DFT results

Formula & Space group & Case & Method & Remark & Result \\
\hline
24R-SiC & - & O$_\text{C}$ center (site 3 of 8), 3.12% O substitution & DFT (PBEsol) & doubtful & total spin moment m$_s$ of the cell 0.482 Bohr magnetons; highest spin magnetic moment among all atomic sites 0.042 Bohr magnetons \\
spinel GeCu2O4 & I41/amd & Ir substituting for Cu, 1 in 8 & DFT (LDA) & doubtful & total spin moment m$_s$ of the cell 0.257 Bohr magnetons; highest spin magnetic moment among all atomic sites 0.447 Bohr magnetons \\
magnesium cadmium zinc oxide MgCd$_3$Zn$_2$O$_6$ & Pm, No. 6 & Cu$_\text{Zn}$ center (site 1 of 2), on 1 of 4 sublattice sites & WC & - & total spin moment m$_s$ of the cell 1.031 Bohr magnetons; highest spin magnetic moment among all atomic sites 0.545 Bohr magnetons \\
strontium tin fluoride SrSnF$_6$ & R-3, No. 148 & neutral V$_\text{F}$ center, calculated in a cell of 32 atoms & DFT (r2SCAN) & - & total spin moment m$_s$ of the cell 1 Bohr magnetons \\
Ba$_2$SrNBi & P2/m, No. 10 & Ge$_\text{Bi}$ center, on 1 of 6 sublattice sites & DFT (PBEsol) & doubtful & total spin moment m$_s$ of the cell 0.241 Bohr magnetons; highest spin magnetic moment among all atomic sites 0.109 Bohr magnetons \\
keatite (SiO$_2$) & P4$_3$2$_1$2, No. 96 & Fe$_\text{Si}$ center (site 1 of 2), on 1 of 12 sublattice sites & DFT (r2SCAN) & - & total spin moment m$_s$ of the cell 4 Bohr magnetons; highest spin magnetic moment among all atomic sites 3.124 Bohr magnetons \\
RuAsSe & P2$_1$/c, No. 14 & Br$_\text{Se}$ center, on 1 of 12 sublattice sites & DFT (PBEsol) & - & total spin moment m$_s$ of the cell 0.937 Bohr magnetons; highest spin magnetic moment among all atomic sites 0.263 Bohr magnetons \\
sodium lithium sulfide NaLiS & P4/nmm, No. 129 & Pb$_\text{Na}$ center, 6.25% Pb substitution & DFT (r2SCAN) & - & total spin moment m$_s$ of the cell 1 Bohr magnetons; highest spin magnetic moment among all atomic sites 0.316 Bohr magnetons \\
kesterite-type Cu2ZnGeS4 & - & Ru incorporated on the Zn sublattice, substitution level 1/4 & DFT (r2SCAN) & - & total spin moment m$_s$ of the cell 2 Bohr magnetons; highest spin magnetic moment among all atomic sites 1.250 Bohr magnetons \\
gamma-CuMoO4 & P-1 & F substituting for O (site 6 of 12), 1 in 24 & DFT (r2SCAN) & - & total spin moment m$_s$ of the cell 5 Bohr magnetons; highest spin magnetic moment among all atomic sites 0.672 Bohr magnetons \\
α-UO$_3$ & P-3m1, No. 164 & Cl$_\text{O}$ center (2-fold site), on 1 of 27 sublattice sites & LDA+U & - & total spin moment m$_s$ of the cell 1 Bohr magnetons; highest spin magnetic moment among all atomic sites 1.040 Bohr magnetons \\
hafnium tin sulfide HfSn$_3$S$_8$ & Pm, No. 6 & Nb$_\text{Sn}$ center (site 2 of 3), on 1 of 6 sublattice sites & rVV10 & doubtful & total spin moment m$_s$ of the cell 0.333 Bohr magnetons; highest spin magnetic moment among all atomic sites 0.133 Bohr magnetons \\
intermetallic HfCrRuAl & F-43m, No. 216 & neutral Hf$_\text{Ru}$ center, calculated in a cell of 32 atoms & DFT (LDA) & - & total spin moment m$_s$ of the cell 20 Bohr magnetons; highest spin magnetic moment among all atomic sites 2.520 Bohr magnetons \\
cesium scandium sulfide CsScS$_2$ & R-3m, No. 166 & neutral V$_\text{S}$ center, calculated in a cell of 28 atoms & r²SCAN+rVV10 & doubtful: the moment doesn't fit the electron count, so bands are partly filled on this k-mesh & total spin moment m$_s$ of the cell 1.221 Bohr magnetons; highest spin magnetic moment among all atomic sites 0.087 Bohr magnetons \\
chalcopyrite CuGaSe2 & I-42d & Zr substituting for Cu, 1 in 8 & DFT (r2SCAN) & doubtful: the moment doesn't fit the electron count, so bands are partly filled on this k-mesh & total spin moment m$_s$ of the cell 2.259 Bohr magnetons; highest spin magnetic moment among all atomic sites 0.961 Bohr magnetons \\
thallium lead hafnium selenide Tl$_2$PbHfSe$_4$ & C2/c, No. 15 & neutral Pb$_\text{Tl}$ center, calculated in a cell of 32 atoms & optB88-vdW & doubtful: the moment doesn't fit the electron count, so bands are partly filled on this k-mesh & total spin moment m$_s$ of the cell 0.653 Bohr magnetons; highest spin magnetic moment among all atomic sites 0.258 Bohr magnetons \\